DFT results

Calculations on LaNiGe2 (Cmcm) with r2SCAN meta-GGA yield an ε″ (interband, 3 eV) of 13 and an ε″ (interband, 5 eV) of 9.8.
Calculations on monoclinic GaSr2Ge (P21/m, no. 11) with r2SCAN meta-GGA yield an ε″ (interband, 3 eV) of 11 and an ε″ (interband, 5 eV) of 5.8.
Calculations on orthorhombic Zn2PdBa (Cmcm, no. 63) with r2SCAN meta-GGA yield an ε″ (interband, 3 eV) of 7.5 and an ε″ (interband, 5 eV) of 3.3.
With r2SCAN meta-GGA, we obtain for rhombohedral Cu3CaSe3 (R-3, no. 148) an ε″ (interband, 3 eV) of 1.0 and an ε″ (interband, 5 eV) of 5.8.
With r²SCAN+rVV10, we obtain for rhombohedral Y8P3Te3Se (R-3m, no. 166) an ε″ (interband, 0.5 eV) of 59, an ε″ (interband, 0.75 eV) of 19, an ε″ (interband, 1 eV) of 13, an ε″ (interband, 1.25 eV) of 8.4, an ε″ (interband, 1.5 eV) of 7.2 and an ε″ (interband, 2 eV) of 6.3.
Calculations on orthorhombic Ga7Ag5Y (Imm2, no. 44) with r2SCAN meta-GGA yield an ε″ (interband, 0.5 eV) of 91, an ε″ (interband, 0.75 eV) of 78, an ε″ (interband, 1 eV) of 64, an ε″ (interband, 1.25 eV) of 55, an ε″ (interband, 1.5 eV) of 42 and an ε″ (interband, 2 eV) of 25.
Calculations on YSc3Pt4 (P4/mmm) with r2SCAN meta-GGA yield an ε″ (interband, 3 eV) of 3.2 and an ε″ (interband, 5 eV) of 17.
Calculations on tetragonal Rh5HfSi (P4/mmm, no. 123) with r2SCAN meta-GGA yield an ε″ (interband, 3 eV) of 22 and an ε″ (interband, 5 eV) of 9.4.
Calculations on triclinic AlAu4Cu5 (P-1, no. 2) with r2SCAN meta-GGA yield an ε″ (interband, 3 eV) of 8.6 and an ε″ (interband, 5 eV) of 5.2.
Calculations on hexagonal AlAuTi4C2 (P-6m2, no. 187) with r2SCAN meta-GGA yield an ε″ (interband, 3 eV) of 13 and an ε″ (interband, 5 eV) of 11.
Calculations on tetragonal NbS (I41md, no. 109) with r2SCAN meta-GGA yield an ε″ (interband, 0.5 eV) of 44, an ε″ (interband, 0.75 eV) of 36, an ε″ (interband, 1 eV) of 45, an ε″ (interband, 1.25 eV) of 28, an ε″ (interband, 1.5 eV) of 16 and an ε″ (interband, 2 eV) of 16.
With r²SCAN+rVV10, we obtain for monoclinic Ag2I2Cl5 (C2/m, no. 12) an ε″ (interband, 3 eV) of 4.6 and an ε″ (interband, 5 eV) of 1.4.